Simulation summary

amorphous In-Ga-Zn oxide (In:Ga:Zn = 5:1:3), O atom (bonded to 1 In and 3 Zn; to 2 In and 2 Zn without the defect; 2.72 Å from the defect) at interstitial H (charge -1; as H on metal; nearest metals In at 1.8 Å, In at 1.9 Å, Zn at 2.8 Å, Ga at 2.9 Å and Zn at 3.2 Å) / LAK on r2SCAN geometries (remark: such values missed their lab check; a learned potential made the glass; usually not the lowest form at this charge) / ¹⁷O quadrupolar coupling constant C_Q 2.38 MHz
amorphous In-Ga-O with In:Ga = 1:2, O atom (bonded to 1 In and 2 Ga; 3.02 Å from the defect) at interstitial H (charge +1; as a hydroxyl; nearest metals Ga at 2.5 Å, Ga at 2.7 Å, Ga at 2.7 Å, In at 2.7 Å and Ga at 3.3 Å) / r2SCAN (remark: such values missed their lab check; a learned potential made the glass) / ¹⁷O quadrupolar coupling constant C_Q 3.75 MHz / quadrupole asymmetry parameter η 0.76
amorphous In-Ga-O with In:Ga = 1:5, O atom (bonded to 2 In and 1 Ga; 3.84 Å from the defect) at interstitial H (charge -1; as H on metal; nearest metals In at 1.8 Å, Ga at 2.5 Å, Ga at 2.7 Å, Ga at 2.9 Å and Ga at 3.0 Å) / r2SCAN (remark: such values missed their lab check; a learned potential made the glass; usually not the lowest form at this charge) / ¹⁷O quadrupolar coupling constant C_Q 5.20 MHz / quadrupole asymmetry parameter η 0.37
underdense amorphous InGaZnO4 of density 5.24 g/cm³, O atom (bonded to 2 In and 1 Zn; 3.68 Å from the defect) at an O vacancy with one H 2.1 Å away (charge -1; as H on metal; the missing O was bonded to 2 Ga and 1 Zn; the metals nearest to the vacant site are Ga at 1.4 Å, Ga at 1.4 Å, Zn at 1.9 Å, Ga at 3.8 Å and In at 3.8 Å) / r2SCAN (remark: such values missed their lab check; a learned potential made the glass; metals trap two of the electrons, and in HSE06 such forms are almost never as stable as charge +1) / ¹⁷O quadrupolar coupling constant C_Q 4.59 MHz / quadrupole asymmetry parameter η 0.30
amorphous In-Zn-O with In:Zn = 5:1, O atom (bonded to 1 In and 2 Zn; to 2 In and 2 Zn without the defect; 3.13 Å from the defect) at interstitial H (charge -1; as a hydroxyl; nearest metals Zn at 2.5 Å, In at 2.7 Å, In at 2.9 Å, In at 2.9 Å and In at 3.1 Å) / LAK on r2SCAN geometries (remark: such values missed their lab check; a learned potential made the glass; it may ionize in a larger cell; metals trap two of the electrons, and in HSE06 such forms are almost never as stable as charge +1; includes a lasting rearrangement of the glass) / ¹⁷O quadrupolar coupling constant C_Q 3.45 MHz
amorphous In-Ga-O with In:Ga = 1:1, O atom (bonded to 2 In and 1 Ga; 3.88 Å from the defect) at interstitial H (charge +1; as a hydroxyl; nearest metals In at 2.5 Å, Ga at 2.7 Å, In at 2.7 Å, In at 2.8 Å and Ga at 2.9 Å) / LAK on r2SCAN geometries (remark: such values missed their lab check; a learned potential made the glass) / ¹⁷O quadrupolar coupling constant C_Q 4.12 MHz
amorphous In-Ga-Zn oxide (In:Ga:Zn = 3:2:1), O atom (bonded to 1 In and 2 Ga; 2.92 Å from the defect) at an O vacancy (charge +2; the missing O was bonded to 1 In, 2 Ga and 1 Zn; nearest metals In at 2.3 Å, Ga at 2.3 Å, Ga at 2.4 Å, Zn at 2.9 Å and Ga at 3.0 Å) / LAK on r2SCAN geometries (remark: such values missed their lab check; a learned potential made the glass; the sign means little, as η is near 1) / ¹⁷O quadrupolar coupling constant C_Q -3.60 MHz
non-crystalline In–Ga–Zn oxide with [In]:[Ga]:[Zn] = 1:1:2, O atom (bonded to 3 In; 3.46 Å from the defect) at interstitial H (charge -1; as H on metal; nearest metals Zn at 1.6 Å, In at 1.9 Å, Ga at 2.5 Å, Ga at 3.0 Å and Ga at 3.4 Å) / r2SCAN (remark: such values missed their lab check; a learned potential made the glass; usually not the lowest form at this charge; includes a lasting rearrangement of the glass) / ¹⁷O quadrupolar coupling constant C_Q 5.20 MHz / quadrupole asymmetry parameter η 0.39
amorphous In-Ga-Zn oxide (In:Ga:Zn = 2:1:3), O atom (bonded to 2 In, 1 Ga and 1 Zn; to 2 In and 1 Zn without the defect; 2.82 Å from the defect) at interstitial H (charge -1; as a hydroxyl; nearest metals Zn at 2.3 Å, In at 2.5 Å, Zn at 2.6 Å, In at 2.8 Å and In at 2.8 Å) / HSE06 on r2SCAN geometries (remark: such values missed their lab check; a learned potential made the glass; it may ionize in a larger cell; metals trap two of the electrons, and in HSE06 such forms are almost never as stable as charge +1) / ¹⁷O quadrupolar coupling constant C_Q -2.45 MHz
amorphous Ga2O3, O atom (bonded to 3 Ga; 2.92 Å from the defect) at an O vacancy (charge 0; the missing O was bonded to 4 Ga; nearest metals Ga at 2.0 Å, Ga at 2.1 Å, Ga at 2.3 Å, Ga at 2.3 Å and Ga at 3.1 Å) / HSE06 on r2SCAN geometries (remark: such values missed their lab check; a learned potential made the glass) / ¹⁷O quadrupolar coupling constant C_Q 6.06 MHz
amorphous In-Zn-O with In:Zn = 1:2, O atom (bonded to 2 In and 1 Zn; 2.92 Å from the defect) at an O vacancy holding one H (charge -1; as H on metal; the missing O was bonded to 3 In and 1 Zn; nearest metals In at 2.2 Å, In at 2.2 Å, Zn at 2.3 Å, In at 2.3 Å and In at 3.1 Å) / LAK on r2SCAN geometries (remark: such values missed their lab check; a learned potential made the glass; it may ionize in a larger cell; metals trap two of the electrons, and in HSE06 such forms are almost never as stable as charge +1) / ¹⁷O quadrupolar coupling constant C_Q -3.40 MHz
amorphous Ga-Zn oxide (Ga:Zn = 5:1), O atom (bonded to 3 Ga at 1.87 to 1.92 Å), defect-free, quenched sample 6 / r2SCAN (remark: such values missed their lab check; a learned potential made the glass) / ¹⁷O quadrupolar coupling constant C_Q 6.17 MHz / quadrupole asymmetry parameter η 0.29